Computed values

According to hybrid DFT (HSE06), Co1 Sc1 Si1 (P4/nmm) (lattice parameters set to LuCoSi values) has a calculated VBM–CBM gap of 0.0 eV.

According to hybrid DFT (HSE06), C1 In1 La1 Ti2 (P4/mmm) (lattice parameters set to LaTi$_2$AlC values) has a calculated VBM–CBM gap of 0.0 eV.

According to DFT (r2SCAN), ScAu2Si2 (I4/mmm) has a calculated VBM–CBM gap of 0.0 eV.

At the hybrid DFT (HSE06) level, Mo1 Sb4 V1 (Cm) shows a calculated VBM–CBM gap of 0.0 eV.